Computed values

According to Boltzmann equation in PET-OMat, on a structure that the potential relaxed and DFT didn't, monoclinic CuHgO$_2$ (C2/m) (temperature: 300, grain: 50) has a mean LTC in 50 nm grains at 300 K from Boltzmann transport calculations using a machine-learned force field of 6.00 W/m·K.

According to Boltzmann equation in PET-MAD, on a structure that the potential relaxed and DFT didn't, monoclinic Cu$_3$Cd$_2$SbO$_6$ (C2/m) (temperature: 300, grain: 50) has a mean LTC in 50 nm grains at 300 K from Boltzmann transport calculations using a machine-learned force field of 2.84 W/m·K.

According to Boltzmann equation in PET-MAD, on a structure that the potential relaxed and DFT didn't, rhombohedral HfNb$_3$O$_6$ (R$\bar{3}$) (temperature: 300, grain: 50) has a mean LTC in 50 nm grains at 300 K from Boltzmann transport calculations using a machine-learned force field of 3.17 W/m·K.

According to Boltzmann equation in PET-MAD, on a structure that the potential relaxed and DFT didn't, chalcopyrite CdSiAs$_2$ (temperature: 300, grain: 50) has a mean LTC in 50 nm grains at 300 K from Boltzmann transport calculations using a machine-learned force field of 2.59 W/m·K.

At the Boltzmann equation in PET-MAD, on a structure that the potential relaxed and DFT didn't level, orthorhombic Pb$_2$TiO$_6$ (Pbcn) (temperature: 300, grain: 50) shows a mean LTC in 50 nm grains at 300 K from Boltzmann transport calculations using a machine-learned force field of 2.71 W/m·K.

According to Boltzmann equation in PET-MAD, on a structure that the potential relaxed and DFT didn't, orthorhombic CuPtO$_2$ (Pmmm) (temperature: 300, grain: 50) has a mean LTC in 50 nm grains at 300 K from Boltzmann transport calculations using a machine-learned force field of 15.92 W/m·K.

At the Boltzmann equation in PET-OMat, on a structure that the potential relaxed and DFT didn't level, CaYbBe4As4 (P-3m1) (temperature: 300, grain: 50) shows a mean LTC in 50 nm grains at 300 K from Boltzmann transport calculations using a machine-learned force field of 5.08 W/m·K.